Relaxed structures from a DFT study of an adlayer of atomic B on Ir(100)

They can include metastable forms and reference structures, such as a clean host or a free molecule. Learned potentials proposed many of the starting structures, and made any amorphous part.

A slab (B16Ir80), relaxed in rev-vdW-DF2 with the first 48 atoms held:
96
Lattice="10.9144 0 0 0 10.9144 0 0 0 22.5" pbc="T T F"
Ir 0 0 6
Ir 2.729 0 6
Ir 5.457 0 6
Ir 8.186 0 6
Ir 0 2.729 6
Ir 2.729 2.729 6
Ir 5.457 2.729 6
Ir 8.186 2.729 6
Ir 0 5.457 6
Ir 2.729 5.457 6
Ir 5.457 5.457 6
Ir 8.186 5.457 6
Ir 0 8.186 6
Ir 2.729 8.186 6
Ir 5.457 8.186 6
Ir 8.186 8.186 6
Ir 1.364 1.364 7.929
Ir 4.093 1.364 7.929
Ir 6.822 1.364 7.929
Ir 9.55 1.364 7.929
Ir 1.364 4.093 7.929
Ir 4.093 4.093 7.929
Ir 6.822 4.093 7.929
Ir 9.55 4.093 7.929
Ir 1.364 6.822 7.929
Ir 4.093 6.822 7.929
Ir 6.822 6.822 7.929
Ir 9.55 6.822 7.929
Ir 1.364 9.55 7.929
Ir 4.093 9.55 7.929
Ir 6.822 9.55 7.929
Ir 9.55 9.55 7.929
Ir 0 0 9.859
Ir 2.729 0 9.859
Ir 5.457 0 9.859
Ir 8.186 0 9.859
Ir 0 2.729 9.859
Ir 2.729 2.729 9.859
Ir 5.457 2.729 9.859
Ir 8.186 2.729 9.859
Ir 0 5.457 9.859
Ir 2.729 5.457 9.859
Ir 5.457 5.457 9.859
Ir 8.186 5.457 9.859
Ir 0 8.186 9.859
Ir 2.729 8.186 9.859
Ir 5.457 8.186 9.859
Ir 8.186 8.186 9.859
Ir 1.359 9.558 11.708
Ir 4.048 1.348 11.783
Ir 9.599 1.335 11.793
Ir 1.366 1.397 11.786
Ir 6.863 1.362 11.829
Ir 4.041 4.086 11.754
Ir 6.813 4.106 11.786
Ir 9.568 4.077 11.807
Ir 1.345 6.81 11.778
Ir 4.087 6.81 11.798
Ir 6.82 6.857 11.807
Ir 4.135 9.536 11.822
Ir 6.84 9.547 11.769
Ir 9.556 9.567 11.831
Ir 1.32 4.104 11.859
Ir 9.561 6.827 11.86
B 2.719 5.449 12.759
B 8.216 8.213 12.828
B 0.021 2.703 12.897
B 9.614 0.005 13.412
Ir 5.221 2.673 13.752
Ir 2.637 8.133 13.815
B 1.212 9.716 13.75
Ir 5.521 10.843 13.797
Ir 2.737 0.122 13.857
Ir 8.572 2.596 13.89
Ir 2.58 2.845 13.918
Ir 0.034 5.45 13.888
Ir 8.211 5.496 13.941
Ir 5.414 8.118 13.913
B 6.903 3.836 13.965
Ir 5.341 5.382 14.004
Ir 10.718 8.246 14.128
B 6.841 1.49 14.151
Ir 2.681 5.507 14.808
B 4.048 3.885 14.904
B 6.713 6.592 14.876
B 1.123 6.909 14.85
B 4.083 6.976 14.877
Ir 8.047 8.166 14.908
B 6.55 9.55 14.938
Ir 8.232 0.047 14.989
Ir 0.111 2.876 15.005
B 9.562 4.377 14.952
B 1.746 1.411 15.066
Ir 0.072 10.907 15.061
B 9.571 1.56 15.456
B 9.674 9.326 15.503

A slab (B19Ir80), relaxed in rev-vdW-DF2 with the first 48 atoms held:
99
Lattice="10.9144 0 0 0 10.9144 0 0 0 22.5" pbc="T T F"
Ir 0 0 6
Ir 2.729 0 6
Ir 5.457 0 6
Ir 8.186 0 6
Ir 0 2.729 6
Ir 2.729 2.729 6
Ir 5.457 2.729 6
Ir 8.186 2.729 6
Ir 0 5.457 6
Ir 2.729 5.457 6
Ir 5.457 5.457 6
Ir 8.186 5.457 6
Ir 0 8.186 6
Ir 2.729 8.186 6
Ir 5.457 8.186 6
Ir 8.186 8.186 6
Ir 1.364 1.364 7.929
Ir 4.093 1.364 7.929
Ir 6.822 1.364 7.929
Ir 9.55 1.364 7.929
Ir 1.364 4.093 7.929
Ir 4.093 4.093 7.929
Ir 6.822 4.093 7.929
Ir 9.55 4.093 7.929
Ir 1.364 6.822 7.929
Ir 4.093 6.822 7.929
Ir 6.822 6.822 7.929
Ir 9.55 6.822 7.929
Ir 1.364 9.55 7.929
Ir 4.093 9.55 7.929
Ir 6.822 9.55 7.929
Ir 9.55 9.55 7.929
Ir 0 0 9.859
Ir 2.729 0 9.859
Ir 5.457 0 9.859
Ir 8.186 0 9.859
Ir 0 2.729 9.859
Ir 2.729 2.729 9.859
Ir 5.457 2.729 9.859
Ir 8.186 2.729 9.859
Ir 0 5.457 9.859
Ir 2.729 5.457 9.859
Ir 5.457 5.457 9.859
Ir 8.186 5.457 9.859
Ir 0 8.186 9.859
Ir 2.729 8.186 9.859
Ir 5.457 8.186 9.859
Ir 8.186 8.186 9.859
Ir 4.089 9.527 11.712
Ir 4.09 1.363 11.818
Ir 6.823 1.367 11.797
Ir 9.569 1.359 11.822
Ir 4.085 4.119 11.836
Ir 6.823 4.128 11.848
Ir 9.545 4.098 11.829
Ir 1.37 6.823 11.813
Ir 6.839 6.841 11.798
Ir 6.804 9.52 11.776
Ir 9.524 9.576 11.819
Ir 1.348 1.338 11.924
Ir 1.36 4.072 11.916
Ir 4.142 6.837 11.881
Ir 9.567 6.826 11.864
Ir 1.383 9.529 11.855
B 2.762 2.688 12.834
B 2.722 5.506 12.828
B 8.194 8.181 12.794
B 10.83 2.721 12.892
B 5.557 5.478 12.889
B 0.018 10.815 12.861
Ir 5.257 10.594 13.826
Ir 8.196 2.813 13.914
Ir 2.76 8.209 13.91
Ir 10.86 8.309 13.915
Ir 8.157 10.875 13.945
B 4.035 1.403 13.951
B 6.574 1.372 13.966
Ir 5.357 3.049 13.952
Ir 10.904 5.511 13.989
Ir 8.044 5.584 13.993
B 4.362 6.841 13.989
B 1.493 4.07 14.062
Ir 2.554 0.013 14.405
B 1.24 7.036 14.794
Ir 10.763 0.034 14.947
B 9.262 1.4 14.937
B 9.386 4.386 14.865
Ir 2.72 5.559 14.921
Ir 8.202 8.225 14.888
B 6.781 9.645 14.88
Ir 2.74 2.726 15.018
Ir 10.822 2.847 15.001
Ir 5.511 5.5 15.016
Ir 5.348 8.24 15.225
B 3.797 9.566 15.173
B 9.88 9.197 15.415
B 4.274 3.991 15.501
B 7.111 6.631 15.51
B 1.404 1.227 15.57

A slab (B19Ir80), relaxed in rev-vdW-DF2 with the first 48 atoms held:
99
Lattice="10.9144 0 0 0 10.9144 0 0 0 22.5" pbc="T T F"
Ir 0 0 6
Ir 2.729 0 6
Ir 5.457 0 6
Ir 8.186 0 6
Ir 0 2.729 6
Ir 2.729 2.729 6
Ir 5.457 2.729 6
Ir 8.186 2.729 6
Ir 0 5.457 6
Ir 2.729 5.457 6
Ir 5.457 5.457 6
Ir 8.186 5.457 6
Ir 0 8.186 6
Ir 2.729 8.186 6
Ir 5.457 8.186 6
Ir 8.186 8.186 6
Ir 1.364 1.364 7.929
Ir 4.093 1.364 7.929
Ir 6.822 1.364 7.929
Ir 9.55 1.364 7.929
Ir 1.364 4.093 7.929
Ir 4.093 4.093 7.929
Ir 6.822 4.093 7.929
Ir 9.55 4.093 7.929
Ir 1.364 6.822 7.929
Ir 4.093 6.822 7.929
Ir 6.822 6.822 7.929
Ir 9.55 6.822 7.929
Ir 1.364 9.55 7.929
Ir 4.093 9.55 7.929
Ir 6.822 9.55 7.929
Ir 9.55 9.55 7.929
Ir 0 0 9.859
Ir 2.729 0 9.859
Ir 5.457 0 9.859
Ir 8.186 0 9.859
Ir 0 2.729 9.859
Ir 2.729 2.729 9.859
Ir 5.457 2.729 9.859
Ir 8.186 2.729 9.859
Ir 0 5.457 9.859
Ir 2.729 5.457 9.859
Ir 5.457 5.457 9.859
Ir 8.186 5.457 9.859
Ir 0 8.186 9.859
Ir 2.729 8.186 9.859
Ir 5.457 8.186 9.859
Ir 8.186 8.186 9.859
Ir 4.077 9.54 11.718
Ir 4.07 1.367 11.775
Ir 6.826 1.373 11.804
Ir 9.555 1.351 11.834
Ir 9.549 4.099 11.828
Ir 1.374 6.837 11.824
Ir 6.834 6.806 11.774
Ir 1.384 9.531 11.847
Ir 6.798 9.498 11.805
Ir 9.533 9.566 11.814
Ir 1.336 1.341 11.944
Ir 1.357 4.083 11.915
Ir 4.093 4.115 11.853
Ir 6.825 4.11 11.851
Ir 4.138 6.836 11.886
Ir 9.577 6.819 11.858
B 2.753 2.71 12.823
B 2.724 5.513 12.832
B 8.206 8.142 12.779
B 10.822 2.728 12.901
B 5.55 5.455 12.881
B 0.02 10.805 12.867
Ir 5.286 10.736 13.829
B 3.871 1.466 13.862
Ir 8.216 2.844 13.918
Ir 2.77 8.272 13.909
Ir 10.879 8.375 13.941
B 6.747 9.171 13.896
B 6.685 1.379 14.048
Ir 5.352 2.975 14.014
Ir 8.046 5.59 13.988
Ir 10.905 5.555 13.993
B 4.33 6.841 14.015
Ir 8.209 10.862 13.958
B 1.486 4.109 14.059
Ir 2.579 0.044 14.534
B 1.246 7.079 14.79
Ir 10.798 0.101 14.946
B 9.278 1.44 14.943
B 9.394 4.427 14.889
Ir 2.716 5.594 14.927
Ir 8.238 8.185 14.871
Ir 2.718 2.769 15.037
Ir 10.823 2.897 15.017
Ir 5.505 5.47 14.995
Ir 5.407 8.232 15.091
B 3.915 9.62 15.154
B 9.779 9.36 15.352
B 4.271 3.985 15.531
B 7.056 6.663 15.486
B 1.413 1.281 15.662

A slab (B19Ir80), relaxed in rev-vdW-DF2 with the first 48 atoms held:
99
Lattice="10.9144 0 0 0 10.9144 0 0 0 22.5" pbc="T T F"
Ir 0 0 6
Ir 2.729 0 6
Ir 5.457 0 6
Ir 8.186 0 6
Ir 0 2.729 6
Ir 2.729 2.729 6
Ir 5.457 2.729 6
Ir 8.186 2.729 6
Ir 0 5.457 6
Ir 2.729 5.457 6
Ir 5.457 5.457 6
Ir 8.186 5.457 6
Ir 0 8.186 6
Ir 2.729 8.186 6
Ir 5.457 8.186 6
Ir 8.186 8.186 6
Ir 1.364 1.364 7.929
Ir 4.093 1.364 7.929
Ir 6.822 1.364 7.929
Ir 9.55 1.364 7.929
Ir 1.364 4.093 7.929
Ir 4.093 4.093 7.929
Ir 6.822 4.093 7.929
Ir 9.55 4.093 7.929
Ir 1.364 6.822 7.929
Ir 4.093 6.822 7.929
Ir 6.822 6.822 7.929
Ir 9.55 6.822 7.929
Ir 1.364 9.55 7.929
Ir 4.093 9.55 7.929
Ir 6.822 9.55 7.929
Ir 9.55 9.55 7.929
Ir 0 0 9.859
Ir 2.729 0 9.859
Ir 5.457 0 9.859
Ir 8.186 0 9.859
Ir 0 2.729 9.859
Ir 2.729 2.729 9.859
Ir 5.457 2.729 9.859
Ir 8.186 2.729 9.859
Ir 0 5.457 9.859
Ir 2.729 5.457 9.859
Ir 5.457 5.457 9.859
Ir 8.186 5.457 9.859
Ir 0 8.186 9.859
Ir 2.729 8.186 9.859
Ir 5.457 8.186 9.859
Ir 8.186 8.186 9.859
Ir 6.833 1.388 11.729
Ir 6.795 4.096 11.747
Ir 1.369 1.355 11.829
Ir 4.089 1.384 11.798
Ir 9.544 4.087 11.82
Ir 1.362 6.82 11.809
Ir 4.125 6.826 11.785
Ir 6.82 6.805 11.776
Ir 6.816 9.525 11.779
Ir 4.081 9.555 11.753
Ir 9.531 9.581 11.832
Ir 9.574 1.385 11.853
Ir 1.364 4.079 11.856
Ir 4.108 4.097 11.86
Ir 9.573 6.795 11.858
Ir 1.365 9.541 11.871
B 8.201 8.13 12.747
B 0.007 0.003 12.812
B 2.705 2.704 12.832
B 2.765 5.494 12.772
B 9.654 2.75 13.429
B 6.848 1.669 13.75
B 6.344 4.042 13.746
Ir 5.419 10.883 13.78
Ir 8.252 0.083 13.929
B 4.109 1.703 13.879
B 4.241 6.69 13.87
Ir 2.741 8.221 13.863
Ir 10.859 8.263 13.899
B 6.898 9.334 13.89
B 1.433 3.963 13.984
Ir 10.879 5.446 13.958
Ir 7.966 5.455 14.004
Ir 2.636 0.112 14.117
B 1.22 7.001 14.781
Ir 8.232 8.143 14.838
Ir 5.406 8.208 14.755
B 3.948 9.65 14.85
Ir 2.659 5.528 14.885
Ir 10.886 10.895 14.908
Ir 5.464 2.704 15.032
Ir 8.174 2.772 14.982
B 9.446 4.457 15.038
Ir 5.403 5.434 15.006
Ir 2.729 2.761 15.062
Ir 10.879 2.836 15.131
B 9.398 1.25 15.355
B 6.899 6.709 15.4
B 9.856 9.228 15.358
B 1.512 1.197 15.472
B 4.095 4.121 15.83

A slab (B19Ir80), relaxed in rev-vdW-DF2 with the first 48 atoms held:
99
Lattice="10.9144 0 0 0 10.9144 0 0 0 22.5" pbc="T T F"
Ir 0 0 6
Ir 2.729 0 6
Ir 5.457 0 6
Ir 8.186 0 6
Ir 0 2.729 6
Ir 2.729 2.729 6
Ir 5.457 2.729 6
Ir 8.186 2.729 6
Ir 0 5.457 6
Ir 2.729 5.457 6
Ir 5.457 5.457 6
Ir 8.186 5.457 6
Ir 0 8.186 6
Ir 2.729 8.186 6
Ir 5.457 8.186 6
Ir 8.186 8.186 6
Ir 1.364 1.364 7.929
Ir 4.093 1.364 7.929
Ir 6.822 1.364 7.929
Ir 9.55 1.364 7.929
Ir 1.364 4.093 7.929
Ir 4.093 4.093 7.929
Ir 6.822 4.093 7.929
Ir 9.55 4.093 7.929
Ir 1.364 6.822 7.929
Ir 4.093 6.822 7.929
Ir 6.822 6.822 7.929
Ir 9.55 6.822 7.929
Ir 1.364 9.55 7.929
Ir 4.093 9.55 7.929
Ir 6.822 9.55 7.929
Ir 9.55 9.55 7.929
Ir 0 0 9.859
Ir 2.729 0 9.859
Ir 5.457 0 9.859
Ir 8.186 0 9.859
Ir 0 2.729 9.859
Ir 2.729 2.729 9.859
Ir 5.457 2.729 9.859
Ir 8.186 2.729 9.859
Ir 0 5.457 9.859
Ir 2.729 5.457 9.859
Ir 5.457 5.457 9.859
Ir 8.186 5.457 9.859
Ir 0 8.186 9.859
Ir 2.729 8.186 9.859
Ir 5.457 8.186 9.859
Ir 8.186 8.186 9.859
Ir 4.075 9.537 11.716
Ir 4.08 1.365 11.784
Ir 6.811 1.368 11.807
Ir 4.09 4.119 11.849
Ir 9.542 4.109 11.837
Ir 1.361 6.834 11.829
Ir 6.825 6.809 11.775
Ir 1.389 9.52 11.842
Ir 6.794 9.501 11.81
Ir 9.533 9.562 11.82
Ir 1.368 1.335 11.925
Ir 9.573 1.345 11.855
Ir 1.363 4.089 11.912
Ir 6.819 4.107 11.857
Ir 4.127 6.837 11.888
Ir 9.567 6.819 11.861
B 2.766 2.715 12.827
B 2.718 5.514 12.84
B 8.205 8.137 12.784
B 10.861 2.754 12.852
B 5.544 5.46 12.882
B 0.076 10.773 12.88
Ir 5.254 10.717 13.838
B 3.842 1.448 13.881
Ir 8.121 2.868 13.919
Ir 2.727 8.266 13.913
B 6.672 9.113 13.871
B 9.652 1.47 14.008
Ir 5.303 2.967 14.014
Ir 8.014 5.591 13.989
Ir 10.841 5.583 13.995
B 4.282 6.831 14.021
Ir 10.816 8.404 13.969
Ir 8.151 10.846 14.001
B 6.648 1.368 14.092
B 1.414 4.105 14.071
Ir 2.543 0.036 14.542
B 1.197 7.09 14.783
B 9.337 4.388 14.895
Ir 2.666 5.59 14.928
Ir 8.171 8.175 14.873
Ir 10.802 0.107 14.959
Ir 2.686 2.765 15.035
Ir 10.809 2.909 14.988
Ir 5.463 5.46 14.996
Ir 5.355 8.212 15.106
B 3.879 9.614 15.16
B 9.607 9.48 15.291
B 4.223 3.982 15.529
B 7.012 6.641 15.495
B 1.381 1.293 15.691

A slab (B23Ir80), relaxed in rev-vdW-DF2 with the first 48 atoms held:
103
Lattice="10.9144 0 0 0 10.9144 0 0 0 22.5" pbc="T T F"
Ir 0 0 6
Ir 2.729 0 6
Ir 5.457 0 6
Ir 8.186 0 6
Ir 0 2.729 6
Ir 2.729 2.729 6
Ir 5.457 2.729 6
Ir 8.186 2.729 6
Ir 0 5.457 6
Ir 2.729 5.457 6
Ir 5.457 5.457 6
Ir 8.186 5.457 6
Ir 0 8.186 6
Ir 2.729 8.186 6
Ir 5.457 8.186 6
Ir 8.186 8.186 6
Ir 1.364 1.364 7.929
Ir 4.093 1.364 7.929
Ir 6.822 1.364 7.929
Ir 9.55 1.364 7.929
Ir 1.364 4.093 7.929
Ir 4.093 4.093 7.929
Ir 6.822 4.093 7.929
Ir 9.55 4.093 7.929
Ir 1.364 6.822 7.929
Ir 4.093 6.822 7.929
Ir 6.822 6.822 7.929
Ir 9.55 6.822 7.929
Ir 1.364 9.55 7.929
Ir 4.093 9.55 7.929
Ir 6.822 9.55 7.929
Ir 9.55 9.55 7.929
Ir 0 0 9.859
Ir 2.729 0 9.859
Ir 5.457 0 9.859
Ir 8.186 0 9.859
Ir 0 2.729 9.859
Ir 2.729 2.729 9.859
Ir 5.457 2.729 9.859
Ir 8.186 2.729 9.859
Ir 0 5.457 9.859
Ir 2.729 5.457 9.859
Ir 5.457 5.457 9.859
Ir 8.186 5.457 9.859
Ir 0 8.186 9.859
Ir 2.729 8.186 9.859
Ir 5.457 8.186 9.859
Ir 8.186 8.186 9.859
Ir 6.845 1.347 11.731
Ir 6.822 4.103 11.682
Ir 6.846 6.818 11.711
Ir 1.345 1.341 11.844
Ir 4.081 1.37 11.82
Ir 1.313 6.802 11.844
Ir 4.09 6.831 11.837
Ir 1.34 9.548 11.82
Ir 9.546 9.542 11.791
Ir 4.107 9.557 11.807
Ir 6.874 9.569 11.763
Ir 9.536 1.345 11.865
Ir 4.051 4.094 11.882
Ir 9.508 4.09 11.957
Ir 9.528 6.827 11.956
Ir 1.31 4.069 12.054
B 2.714 2.62 12.925
B 2.714 5.525 12.853
B 10.904 8.262 12.914
B 10.84 2.614 12.951
B 10.813 5.485 13.008
B 8.209 9.405 13.377
B 7.691 4.33 13.487
B 1.383 10.832 13.466
Ir 5.686 2.719 13.785
Ir 5.839 8.181 13.797
B 3.927 1.325 13.936
Ir 5.737 5.498 13.895
Ir 2.423 8.229 13.903
Ir 5.598 10.9 13.909
B 9.779 1.376 14.003
B 4.125 7.005 13.975
B 4.117 9.358 14.019
B 4.212 4.127 14.061
B 9.608 6.842 14.12
B 1.416 4.125 14.227
Ir 8.332 2.766 14.679
Ir 8.212 0.027 14.847
Ir 2.893 5.569 14.946
Ir 2.796 10.838 14.931
B 6.755 1.496 15.007
Ir 8.245 5.522 15.022
Ir 0.04 0.07 15.129
Ir 2.888 2.766 15.055
Ir 8.241 8.233 15.085
Ir 10.906 8.27 15.059
Ir 0.092 2.773 15.164
Ir 0.072 5.509 15.156
B 1.515 7.043 15.397
B 6.424 9.676 15.44
B 6.546 6.709 15.502
B 1.48 1.318 15.779
B 9.487 4.086 15.769
B 9.522 9.654 15.803
B 6.186 8.197 16.013

A slab (B23Ir80), relaxed in rev-vdW-DF2 with the first 48 atoms held:
103
Lattice="10.9144 0 0 0 10.9144 0 0 0 22.5" pbc="T T F"
Ir 0 0 6
Ir 2.729 0 6
Ir 5.457 0 6
Ir 8.186 0 6
Ir 0 2.729 6
Ir 2.729 2.729 6
Ir 5.457 2.729 6
Ir 8.186 2.729 6
Ir 0 5.457 6
Ir 2.729 5.457 6
Ir 5.457 5.457 6
Ir 8.186 5.457 6
Ir 0 8.186 6
Ir 2.729 8.186 6
Ir 5.457 8.186 6
Ir 8.186 8.186 6
Ir 1.364 1.364 7.929
Ir 4.093 1.364 7.929
Ir 6.822 1.364 7.929
Ir 9.55 1.364 7.929
Ir 1.364 4.093 7.929
Ir 4.093 4.093 7.929
Ir 6.822 4.093 7.929
Ir 9.55 4.093 7.929
Ir 1.364 6.822 7.929
Ir 4.093 6.822 7.929
Ir 6.822 6.822 7.929
Ir 9.55 6.822 7.929
Ir 1.364 9.55 7.929
Ir 4.093 9.55 7.929
Ir 6.822 9.55 7.929
Ir 9.55 9.55 7.929
Ir 0 0 9.859
Ir 2.729 0 9.859
Ir 5.457 0 9.859
Ir 8.186 0 9.859
Ir 0 2.729 9.859
Ir 2.729 2.729 9.859
Ir 5.457 2.729 9.859
Ir 8.186 2.729 9.859
Ir 0 5.457 9.859
Ir 2.729 5.457 9.859
Ir 5.457 5.457 9.859
Ir 8.186 5.457 9.859
Ir 0 8.186 9.859
Ir 2.729 8.186 9.859
Ir 5.457 8.186 9.859
Ir 8.186 8.186 9.859
Ir 1.359 1.342 11.842
Ir 9.56 1.348 11.819
Ir 4.055 1.366 11.789
Ir 6.829 1.355 11.803
Ir 4.071 4.09 11.849
Ir 6.802 4.086 11.846
Ir 4.101 6.823 11.824
Ir 6.866 6.799 11.793
Ir 1.346 9.546 11.814
Ir 6.866 9.547 11.773
Ir 9.562 9.518 11.828
Ir 4.087 9.553 11.795
Ir 9.573 4.119 11.863
Ir 1.316 6.795 11.852
Ir 1.352 4.073 12.056
Ir 9.544 6.819 12.078
B 2.768 2.664 12.915
B 10.85 2.652 12.9
B 2.768 5.515 12.851
B 8.134 8.288 12.931
B 8.076 5.328 12.953
B 10.91 5.47 13.04
B 0.058 8.3 12.985
B 1.417 10.82 13.453
Ir 5.718 8.165 13.808
B 3.803 1.292 13.907
B 9.842 1.368 13.919
Ir 5.409 2.743 13.912
Ir 2.327 8.181 13.938
Ir 5.485 10.878 13.879
Ir 8.361 2.987 14.018
B 4.041 6.957 13.969
B 3.989 9.351 14.006
Ir 8.315 10.806 14.003
Ir 5.538 5.441 14.052
B 6.982 1.472 14.194
B 1.409 4.107 14.238
B 9.53 6.826 14.247
Ir 2.851 5.538 14.978
Ir 8.096 5.522 15.027
Ir 8.109 8.264 15.041
Ir 2.751 10.82 14.98
Ir 0.022 0.06 15.07
Ir 0.023 2.757 15.094
Ir 2.841 2.754 15.097
Ir 10.816 8.257 15.109
B 4.485 4.101 15.166
Ir 0.021 5.478 15.157
B 6.264 9.682 15.346
B 1.462 7.011 15.444
B 9.356 4.009 15.519
B 6.391 6.74 15.531
B 9.379 9.753 15.497
B 1.422 1.33 15.805
B 6.094 8.237 16.024

A slab (B23Ir80), relaxed in rev-vdW-DF2 with the first 48 atoms held:
103
Lattice="10.9144 0 0 0 10.9144 0 0 0 22.5" pbc="T T F"
Ir 0 0 6
Ir 2.729 0 6
Ir 5.457 0 6
Ir 8.186 0 6
Ir 0 2.729 6
Ir 2.729 2.729 6
Ir 5.457 2.729 6
Ir 8.186 2.729 6
Ir 0 5.457 6
Ir 2.729 5.457 6
Ir 5.457 5.457 6
Ir 8.186 5.457 6
Ir 0 8.186 6
Ir 2.729 8.186 6
Ir 5.457 8.186 6
Ir 8.186 8.186 6
Ir 1.364 1.364 7.929
Ir 4.093 1.364 7.929
Ir 6.822 1.364 7.929
Ir 9.55 1.364 7.929
Ir 1.364 4.093 7.929
Ir 4.093 4.093 7.929
Ir 6.822 4.093 7.929
Ir 9.55 4.093 7.929
Ir 1.364 6.822 7.929
Ir 4.093 6.822 7.929
Ir 6.822 6.822 7.929
Ir 9.55 6.822 7.929
Ir 1.364 9.55 7.929
Ir 4.093 9.55 7.929
Ir 6.822 9.55 7.929
Ir 9.55 9.55 7.929
Ir 0 0 9.859
Ir 2.729 0 9.859
Ir 5.457 0 9.859
Ir 8.186 0 9.859
Ir 0 2.729 9.859
Ir 2.729 2.729 9.859
Ir 5.457 2.729 9.859
Ir 8.186 2.729 9.859
Ir 0 5.457 9.859
Ir 2.729 5.457 9.859
Ir 5.457 5.457 9.859
Ir 8.186 5.457 9.859
Ir 0 8.186 9.859
Ir 2.729 8.186 9.859
Ir 5.457 8.186 9.859
Ir 8.186 8.186 9.859
Ir 6.837 6.805 11.746
Ir 1.357 1.338 11.836
Ir 9.546 1.35 11.817
Ir 4.07 1.365 11.795
Ir 6.829 1.36 11.778
Ir 4.054 4.095 11.833
Ir 6.791 4.076 11.849
Ir 1.336 6.78 11.803
Ir 4.103 6.834 11.835
Ir 1.345 9.516 11.835
Ir 9.56 9.53 11.819
Ir 4.103 9.551 11.792
Ir 6.888 9.561 11.786
Ir 9.547 4.091 11.884
Ir 9.542 6.82 11.923
Ir 1.332 4.059 12.043
B 8.101 5.447 12.825
B 2.746 5.508 12.824
B 10.844 2.632 12.907
B 2.762 2.655 12.898
B 10.886 5.549 12.962
B 0.013 9.406 13.449
B 8.213 9.473 13.424
B 1.401 10.897 13.425
Ir 5.794 8.165 13.801
B 9.756 1.234 13.906
B 3.824 1.254 13.906
Ir 5.394 2.74 13.917
Ir 2.335 8.106 13.915
B 4.028 9.298 13.943
Ir 5.537 10.874 13.884
Ir 8.297 2.757 14.024
Ir 5.527 5.437 14.001
B 4.088 7 14.005
B 9.56 6.873 14.097
B 1.394 4.069 14.218
B 6.762 1.593 14.77
Ir 2.846 5.511 14.943
Ir 8.102 5.524 14.886
Ir 2.747 10.77 14.931
Ir 8.126 0.059 14.953
Ir 0.004 2.7 15.061
Ir 2.826 2.723 15.073
B 4.467 4.106 15.135
Ir 0 5.459 15.08
Ir 8.177 8.244 15.123
Ir 10.88 10.912 15.114
Ir 10.841 8.214 15.155
B 9.346 4.002 15.336
B 1.478 6.961 15.448
B 6.411 6.726 15.47
B 6.356 9.688 15.458
B 1.438 1.275 15.74
B 9.471 9.609 15.906
B 6.123 8.207 16.03

A slab (B23Ir80), relaxed in rev-vdW-DF2 with the first 48 atoms held:
103
Lattice="10.9144 0 0 0 10.9144 0 0 0 22.5" pbc="T T F"
Ir 0 0 6
Ir 2.729 0 6
Ir 5.457 0 6
Ir 8.186 0 6
Ir 0 2.729 6
Ir 2.729 2.729 6
Ir 5.457 2.729 6
Ir 8.186 2.729 6
Ir 0 5.457 6
Ir 2.729 5.457 6
Ir 5.457 5.457 6
Ir 8.186 5.457 6
Ir 0 8.186 6
Ir 2.729 8.186 6
Ir 5.457 8.186 6
Ir 8.186 8.186 6
Ir 1.364 1.364 7.929
Ir 4.093 1.364 7.929
Ir 6.822 1.364 7.929
Ir 9.55 1.364 7.929
Ir 1.364 4.093 7.929
Ir 4.093 4.093 7.929
Ir 6.822 4.093 7.929
Ir 9.55 4.093 7.929
Ir 1.364 6.822 7.929
Ir 4.093 6.822 7.929
Ir 6.822 6.822 7.929
Ir 9.55 6.822 7.929
Ir 1.364 9.55 7.929
Ir 4.093 9.55 7.929
Ir 6.822 9.55 7.929
Ir 9.55 9.55 7.929
Ir 0 0 9.859
Ir 2.729 0 9.859
Ir 5.457 0 9.859
Ir 8.186 0 9.859
Ir 0 2.729 9.859
Ir 2.729 2.729 9.859
Ir 5.457 2.729 9.859
Ir 8.186 2.729 9.859
Ir 0 5.457 9.859
Ir 2.729 5.457 9.859
Ir 5.457 5.457 9.859
Ir 8.186 5.457 9.859
Ir 0 8.186 9.859
Ir 2.729 8.186 9.859
Ir 5.457 8.186 9.859
Ir 8.186 8.186 9.859
Ir 1.36 1.352 11.825
Ir 4.054 1.369 11.788
Ir 6.825 1.351 11.805
Ir 9.558 1.359 11.82
Ir 4.068 4.091 11.848
Ir 6.797 4.085 11.848
Ir 1.34 6.776 11.806
Ir 4.104 6.826 11.832
Ir 6.863 6.804 11.792
Ir 1.355 9.522 11.827
Ir 6.876 9.54 11.775
Ir 4.09 9.551 11.784
Ir 9.574 4.113 11.855
Ir 9.575 9.537 11.854
Ir 9.549 6.814 11.996
Ir 1.345 4.069 12.067
B 2.761 5.513 12.849
B 2.768 2.664 12.916
B 10.848 2.653 12.908
B 8.097 5.349 12.914
B 8.204 8.267 12.919
B 0 5.547 13.008
B 1.44 10.906 13.41
B 0.062 9.389 13.455
Ir 5.71 8.164 13.802
B 3.8 1.289 13.909
B 9.79 1.395 13.929
Ir 5.402 2.741 13.917
Ir 2.289 8.107 13.933
Ir 5.467 10.866 13.873
Ir 8.329 2.995 14.009
Ir 5.533 5.436 14.049
B 4.043 6.959 13.988
B 3.947 9.32 13.956
Ir 8.268 10.812 14.019
B 1.404 4.098 14.236
B 9.564 6.855 14.165
B 6.958 1.472 14.257
Ir 2.844 5.524 14.979
Ir 8.105 5.544 14.986
Ir 8.108 8.255 15.033
Ir 2.734 10.807 14.961
Ir 10.896 0.047 15.055
Ir 2.831 2.745 15.096
Ir 0.007 2.753 15.101
Ir 0.012 5.486 15.136
B 4.48 4.101 15.172
Ir 10.801 8.252 15.17
B 6.305 9.68 15.326
B 9.345 4.027 15.495
B 6.387 6.739 15.513
B 1.458 6.989 15.477
B 9.337 9.751 15.557
B 1.419 1.329 15.785
B 6.098 8.24 16.007
